First-principles data

At the HSE06 level, the Zn_i defect in c-BN (charge +2) (remark: from a small supercell, whose images affect the defect strongly) shows an on-site force constant of Zn (softest direction) of 11.9 eV/Å², an on-site force constant of Zn (intermediate direction) of 32.7 eV/Å² and an on-site force constant of Zn (stiffest direction) of 48.4 eV/Å².
At the r²SCAN level, an O atom (bonded to 1 In, 1 Ga and 1 Zn; 2.90 Å from the defect) at an O vacancy holding one H (charge -1; as H on metal; the missing O was bonded to 3 In; nearest metals In at 1.5 Å, In at 2.2 Å, Ga at 2.5 Å, In at 2.7 Å and In at 3.5 Å) in amorphous In-Ga-Zn oxide (In:Ga:Zn = 3:1:2) (remark: such values missed their lab check; a learned potential made the glass; it may ionize in a larger cell; metals trap two of the electrons, and in HSE06 such forms are almost never as stable as charge +1; includes a lasting rearrangement of the glass) shows a quadrupole coupling C_Q of ¹⁷O of 3.69 MHz and a field-gradient asymmetry η of 0.63.
According to optB88-vdW//rev-vdW-DF2, the (100) surface of Rh2Si (Pnma) (outer planes as cut: Rh/Si/Si/Rh at depths of 0.0/0.3/0.7/1.0 Å, axes: 5.5 × 3.9 × 7.4 Å) (remark: not checked against measurements) has a work function of 4.91 eV.
According to harmonic transition-state theory on RPBE//rev-vdW-DF2, the reaction cymene* + O* → cyclo[C(C(CH3)2)CHCHC(CH3)CHCH]* + OH* on Ru(10-11) (cymene: p-cymene) (remark: the barrier may be too low, as DFT didn't follow the whole path) has a log10 of the forward rate constant in s⁻¹ (200 °C, per site at unit coverages) of 1.1, a log10 of the forward rate constant in s⁻¹ (300 °C, per site at unit coverages) of 3.2, a log10 of the forward rate constant in s⁻¹ (400 °C, per site at unit coverages) of 4.7 and a log10 of the backward rate constant in s⁻¹ (300 °C, per site at unit coverages) of 6.0.
According to HISS + transition-state theory with r2SCAN prefactors, V_O in low-density a-InGaZnO4 (5.24 g/cm³) (168-atom sample no. 3) (remark: a learned potential made the glass; not checked against measurements; corrected for the glass's own relaxation) has a log10 of the defect's diffusivity in cm²/s (charge +2, at 100 °C) of -25.7, a log10 of the defect's diffusivity in cm²/s (charge +2, at 200 °C) of -20.0, a log10 of the defect's diffusivity in cm²/s (charge +2, at 300 °C) of -16.3 and a log10 of the defect's diffusivity in cm²/s (charge +2, at 400 °C) of -13.8.
At the r²SCAN level, vacancy-mediated Pt diffusion in Si2W (I4/mmm, tetragonal) (on W's site, paired with a vacancy of W) (remark: not checked against measurements; may not be converged with the cell's size) shows a solute-vacancy binding energy (positive if they attract) of 0.41 eV.
At the r2SCAN+rVV10//rev-vdW-DF2 level, the reaction Si2H6* → SiH3SiH2* + H* on Si-terminated CoSi2(111) precovered with 6.3 CH2CHCH2 per nm² (1.12 nm² cell) (remark: the same calculation in rev-vdW-DF2 missed its lab check on clean surfaces' barriers; the surface itself rearranges; the search may have missed a lower arrangement of the layer; the barrier may be too low, as DFT didn't follow the whole path; a lower path may have been missed) shows an activation barrier from the adsorbed reactant of 2.28 eV and an energy of the transition state relative to the gas-phase reactant of 1.92 eV.
According to r²SCAN, diffusion of the interstitial O along the (211) twin boundary in θ-CuAl2 (remark: not checked against measurements) has a migration barrier (along [01-1]) of 1.65 eV, a migration barrier (in the plane, perpendicular to [01-1]) of 1.65 eV, a migration barrier in the easiest direction minus the bulk's of 0.29 eV and a migration barrier in the easiest direction minus the bulk's, plus the segregation energy of -0.11 eV.